DFT results

## Ba$_{4}$Co$_{3}$O$_{12}$Y(001) surface (C2/m, monoclinic), terminated by Co over BaO$_{3}$
r²SCAN results
electron work function: 4.59 eV

## Ba$_{4}$Cu$_{5}$FeO$_{14}$Y$_{2}$(110) surface (Cmmm, orthorhombic), terminated by half a plane of Ba over O, O and YCu
r²SCAN results
electron work function: 4.10 eV

## Hf$_{2}$InPt$_{2}$Sb(112) surface (I$\bar{4}$2d, tetragonal), terminated by 2 Hf over 2 Pt
r²SCAN results
electron work function: 3.50 eV

## La2Pt3Al4Si2 (Cmmm), (130) surface, ending in La over Al
r²SCAN results
electron work function: 3.13 eV

## Ba$_{5}$Cr$_{5}$O$_{14}$(10$\bar{1}$0) surface (P$\bar{3}$m1, trigonal), terminated by O (out of Ba$_{2}$CrO$_{2}$) over Ba$_{2}$CrO (out of Ba$_{2}$CrO$_{2}$) and O
r²SCAN results
electron work function: 3.32 eV

## AlPt$_{2}$SbTi$_{2}$(112) surface (I$\bar{4}$2d, tetragonal), terminated by AlSb over Pt
r²SCAN results
electron work function: 4.78 eV

## Al$_{21}$Pd$_{8}$(100) surface (I4$_{1}$/a, tetragonal), terminated by Pd over Pd and PdAl$_{3}$
r²SCAN results
electron work function: 4.55 eV

## MgZrPt2 (Fm-3m), (111) surface, ending in Mg over Pt
r²SCAN results
electron work function: 3.40 eV